Calculated properties

MnCoNi6 (P4/mmm) by optB88-vdW => theoretical energy gap 0.00 eV
ordered InP0.5As0.5 (Pm), -0.5% (001) biaxial strain by SevenNet-l3i5 (machine-learned potential) => strain energy 0.460 meV per atom, mean in-plane stress σ∥ (positive = tensile) -0.533 GPa
SrSc2ZrO6 (I-42m) by SevenNet-l3i5 (machine-learned potential) => lowest ω_opt(Γ) (< 0 if imaginary) -248.5 cm^-1
RhCuAl2 (Fm-3m) by MACE-MPA-0 (machine-learned potential) => lowest ω_opt(Γ) (< 0 if imaginary) 106.1 cm^-1
Sr3Hf2NbO9 (P-3m1) by SevenNet-0 (machine-learned potential) => lowest ω_opt(Γ) (< 0 if imaginary) -82.17 cm^-1
TaW2Mo2C5 (P3m1), at p = 6 GPa by DFT (PBE) => cell parameter a 2.923 angstrom, c-axis lattice parameter 14.18 angstrom, ρ 12.66 g/cc, ⟨dNN⟩ 2.190 angstrom, minimum first-shell coordination distance d_min of C 2.166 angstrom, longest C–X distance (X = first-shell neighbor) 2.258 angstrom
CoCuAl2 (P4/mmm) by DFT (PBEsol) (remark: doubtful: it includes the strain energy of another functional's geometry) => formation energy per atom -0.43 eV/atom
1T-titanium(IV) selenide, +0.8% (0001) biaxial strain by rev-vdW-DF2 => density of states N(E) averaged over approximately EF ± 0.2 eV 0.304 states/eV per atom, average vF 3.694 10⁵ m/s, strain energy 0.863 meV per atom, mean in-plane stress σ∥ (positive = tensile) 1.024 GPa